Simulation summary

Crystal	Space group	System	Theory	Defect formation energy [eV]
AuAgCuIn3	C2/m	neutral Cu vacancy, 36-atom cell, from the pure elements	r2SCAN meta-GGA	0.1